Simulation summary

β-Ga2O3 (space group C2/m), Cl on O's site next to Fe on Ga's site, charge +1, spin 5/2, on the O site with 3 Ga at a mean 1.91 Å and the Ga site with 6 O at a mean 2.00 Å, about C1 symmetry, nucleus: Ga with 4 O at 1.83 to 1.86 Å, 3.38 Å from the atom with the most spin
functional: DD-PBE0 on HSE06 geometries
remark: the isotropic part lacks core polarization
isotropic hyperfine parameter a(⁶⁹Ga): 6.21 MHz
Ga-69 dipolar hyperfine constant A_dip (A∥ = A_iso + 2A_dip): 0.83 MHz

wurtzite gallium(III) nitride (space group No. 186), complex formed by substitutional Fe on the Ga site and substitutional S on the N site, charge +1, spin 5/2, about C3v symmetry, nucleus: Ga with 4 N at 1.93 to 1.96 Å, 2.92 Å from the atom with the most spin, mean of 3 alike
functional: HSE06
remark: the isotropic part lacks core polarization
isotropic hyperfine parameter a(⁶⁹Ga): 5.84 MHz
Ga-69 dipolar hyperfine constant A_dip (A∥ = A_iso + 2A_dip): 1.04 MHz